Computed values

hafnium titanium zirconium oxide (HfTiZr2O8) (space group C222, #21), neutral Ti interstitial (Ti_i), 36-atom cell, μ_i = μ_i(pure element) / DFT-PBE (remark: doubtful: it includes the strain energy of another functional's geometry) / defect formation energy: 1.36 eV